## WMoS3Te in Pm
r²SCAN+D3(BJ) results
remark: doubtful
effective mass of electrons: 0.67 m_e

## AgInGeO4 in I-4
DFT-r2SCAN results
effective mass of electrons: 0.29 m_e

## CsAu2As in Cmcm
DFT-r2SCAN results
effective mass of electrons: 0.20 m_e

## rhombohedral As2Te3, 2D sheet, 2-layer slab
PBEsol+D3 results
effective mass of electrons: 0.05 m_e

## BaY2O4 in Fd-3m
mBJ results
effective mass of electrons: 0.87 m_e

## AuAlGeSe4 in C2
DFT-r2SCAN results
effective mass of electrons: 0.16 m_e

## Cu2SiSe2S in Cmc21
DFT-r2SCAN results
effective mass of electrons: 0.18 m_e

## K4AuCuP2 in C2/m
DFT-PBEsol results
effective mass of electrons: 0.33 m_e

## Ir4SbAs3Te4 in P1
DFT-PBEsol results
effective mass of electrons: 0.68 m_e

## Gd3CuO6 in P-1
DFT-r2SCAN results
effective mass of electrons: 1.99 m_e

## ZrSn2PtSe8 in C2, 2D sheet, 1L
DFT-HSE06 results
remark: doubtful
effective mass of electrons: 0.51 m_e

## YMoN3 in Pmc21
r²SCAN+D3(BJ) results
effective mass of electrons: 1.17 m_e

## ordered CdS0.6Te0.4 in Imm2
LMBJ results
effective mass of electrons: 0.20 m_e

## Mg3Mn2SnBr18 in P-1
DFT-r2SCAN results
remark: doubtful
effective mass of electrons: 1.52 m_e

## Ba2SH2 in P-3m1
DFT-r2SCAN results
effective mass of electrons: 0.70 m_e

## RbMgAuTe2 in Cmme
DFT-PBEsol results
remark: doubtful
effective mass of electrons: 0.35 m_e

## In2Ga3As2Sb3 in Imm2
DFT-HSE06 results
effective mass of electrons: 0.02 m_e

## ZrSnS4 in C2/c
HSE06+D3 results
effective mass of electrons: 0.62 m_e

## KTlS in P21/m
r²SCAN+SOC results
effective mass of electrons: 0.44 m_e

## CsAgS3 in C2/c
DFT-r2SCAN results
effective mass of electrons: 0.51 m_e

## MgHf2O5 in Cmcm
DFT-r2SCAN results
remark: doubtful
effective mass of electrons: 0.51 m_e

## RaS2 in C2/c
mTASK results
remark: doubtful
effective mass of electrons: 0.49 m_e

## BaSr2CaO4 in P4/mmm
HSE12 results
effective mass of electrons: 0.51 m_e

## AlVO4 in C2/m
DFT-r2SCAN results
remark: doubtful
effective mass of electrons: 2.91 m_e

## Al4SeS3Cl4 in P3m1
r²SCAN+D3(BJ) results
effective mass of electrons: 0.48 m_e

## InGa4P4As in R3m
DFT-PBEsol results
effective mass of electrons: 0.08 m_e

## W4S4Te3Se in Cm
r²SCAN+D3(BJ) results
remark: doubtful: the gap is so narrow that the bands may be inverted
effective mass of electrons: 0.40 m_e

## Be2Mg4TeSe2S3 in Cm
DFT-PBEsol results
effective mass of electrons: 0.25 m_e

## HfMnO4 in P2/c
DFT-r2SCAN results
remark: not the ground state
effective mass of electrons: 1.19 m_e

## MgSnSi2O6 in R3, 2D sheet, 3-layer slab
HSE06+D3 results
effective mass of electrons: 1.04 m_e

## HfSnPtSe6 in Cm
rVV10 results
remark: doubtful
effective mass of electrons: 0.54 m_e

## Fr2PtH2 in I4/mmm
HISS results
effective mass of electrons: 0.33 m_e